Measurements on ZnNaAs (P4/nmm) find a = 4.176, c = 7.088 Å (C38). Within PBEsol, ZnNaAs [No. 129] is found to have a cell parameter a of 4.121 Å, a c lattice constant of 7.051 Å, a ρ of 4.529 g/cc, an avg. NN distance r$_{NN}$ of 2.726 Å and an average nearest-neighbor distance around Zn (CN = 4) of 2.569 Å. TiMoCu2 [P4mm] was studied in EAM (force field) (remark: doubtful: it relaxed to a cell whose proportions differ from the given one's by over 8%), where its bulk modulus B equals 127 GPa.